DFT results

[PBEsol] La2AgAuSi2 (#12): isotropic aggregate VS = 2.371 km s⁻¹, θD from elastic constants = 278.4 K
[HLE16] SrCuNiF6 (C2), (100) surface, 8.1 Å film: largest atomic spin magnetic moment = 1.643 μ_B
[optB86b-vdW+U] cuprite copper(I) oxide, arsenic at the copper position (As(Cu)), substituted fraction x = 1/16 (remark: doubtful: the moment doesn't fit the electron count, so bands are partly filled on this k-mesh): total spin moment per cell = 1.85 μ_B, largest atomic spin magnetic moment = 0.403 μ_B
[r²SCAN] TaNbWRu (F-43m), (110) surface, 6.7 Å film: mean distance to the closest neighbouring atom = 2.695 Å, z_max − z_min of the slab's atomic positions = 4.452 Å, separation of the closest pair of atoms = 2.649 Å
[PBEsol] Mg2AlGa3S4Se4 (#1): bulk modulus K = 38 GPa
[PBEsol] RuPtNi2Al2, (110) surface slab, thickness t ≈ 8 Å: calculated band gap = 0.00 eV
[r²SCAN+SOC] La2Au3ZnGa4 (P-4m2), In substituting for Ga (site 1 of 3), 1 in 16 (remark: doubtful: it includes the strain energy of another functional's geometry): energy of substitution = 0.27 eV
[MACE-MPA-0 (machine-learned potential)] Au4InGa2 (R-3m): lowest zone-center optical phonon frequency (negative if imaginary) = 32.20 cm^-1
[optB88-vdW] In4Se3S (#44), neutral indium interstitial (In(i)), 32-atom cell, μi = μi(pure element) (remark: doubtful: it includes the strain energy of another functional's geometry): E_f = 1.75 eV
[PET-OMat-S+D3(BJ) (machine-learned potential)] Sn7ZnO8 (#38), neutral tin vacancy (V(Sn)) (site 5 of 5), 32-atom cell, μi = μi(pure element): E_f = 3.28 eV
[PBEsol] Co3Sn4 (10-11) (#166), 10.3 Å thick film: surface energy = 1.23 J/m²
[PBEsol] BaCoS2O8 (#12), neutral oxygen vacancy (V(O)) (site 3 of 3), 36-atom supercell: total spin moment per cell = 9 μ_B, largest atomic spin magnetic moment = 2.571 μ_B
[r²SCAN] MnCuGa (11-20) (#187), 8.1 Å thick film: density of electronic states g(E) within roughly 0.2 eV on either side of the Fermi level = 0.533 states/eV per atom, spin polarisation of the electronic states near the Fermi level = -46.21 %, largest atomic spin magnetic moment = 3.813 μ_B
[r²SCAN+D3(BJ)+SOC] SnGe3 (I-42d), (110) surface, 4.2 Å film, hydrogen-capped: EA = 3.08 eV
[optPBE-vdW] Ta11Nb (#65): density of electronic states g(E) within roughly 0.4 eV on either side of the Fermi level = 1.353 states/eV per atom
[HSE06] GeSiN2O (#25), neutral germanium vacancy (V(Ge)), 40-atom supercell: calculated largest energy gap near the Fermi level = 2.110 eV, calculated HOMO-LUMO energy gap ΔEHL = 2.108 eV, total spin moment per cell = 4 μ_B, largest atomic spin magnetic moment = 0.779 μ_B
[r²SCAN+SOC] TaPd6Te (#123), neutral carbon at an interstitial site (C(i)), 32-atom supercell: density of electronic states g(E) within roughly 0.4 eV on either side of the Fermi level = 0.448 states/eV per atom
[r²SCAN+D3(BJ)] Cu2Bi2O2SSe (#99), free-standing 2D crystal, 3-layer (remark: doubtful): E_vac − EF = 6.28 eV
[LDA] SrCa4O5 (010) (#12), 5.1 Å thick film: VBM depth below vacuum = 2.89 eV
[PBEsol] CsTmS2 (R-3m), (11-20) surface, 4.0 Å film: mean distance to the closest neighbouring atom = 2.794 Å, z_max − z_min of the slab's atomic positions = 2.800 Å, separation of the closest pair of atoms = 2.563 Å
[OFR2] Pd2Zn5 (#127): density of electronic states g(E) within roughly 0.4 eV on either side of the Fermi level = 0.362 states/eV per atom
[HSE06] GeBi2Se4 (#166): calculated direct gap Eg,dir = 0.860 eV
[r²SCAN] Hf3Zr3TiN7 (#107), phosphorus at the nitrogen position (P(N)) (site 5 of 7), 7.14% P doping: density of electronic states g(E) within roughly 0.4 eV on either side of the Fermi level = 0.355 states/eV per atom
[PBEsol] Sn5Se4 (010) (#14), 5.7 Å thick film (remark: doubtful): E_vac − EF = 4.60 eV
[rVV10] Mg2VI6 (#162), free-standing 2D crystal, 1L nanosheet: magnetic moment per atom = 0.33 μB/atom
[PBEsol] BaAg2SiS2Te2 (#5): lowest zone-center optical phonon frequency (negative if imaginary) = -35.94 cm^-1
[HSE06] yttrium(III) selenide (Y2Se3) (#15): calculated direct gap Eg,dir = 2.248 eV
[PBEsol] MgLaPd (#189), neutral antisite lanthanum on the magnesium sublattice (La(Mg)), 27-atom supercell: density of electronic states g(E) within roughly 0.4 eV on either side of the Fermi level = 0.762 states/eV per atom
[PBEsol] Cs4Au4I3Br9 (#38) (remark: doubtful): mixing energy relative to CsAuBr3 and CsAuI3 in the I4/mmm structure = -3.572 meV/atom
[HSE06] IrNi5 (#38) (remark: doubtful: it includes the strain energy of another functional's geometry): formation enthalpy = -0.03 eV per atom
[PET-OMAD-S (machine-learned potential)] HgSiS (#31): average volume per atom = 20.2 A^3/atom
[PET-OMat-S (machine-learned potential)] Sn3Si3CGe5 (Cm), As substituting for Ge (site 1 of 5), 1 in 15: energy of substitution = -0.15 eV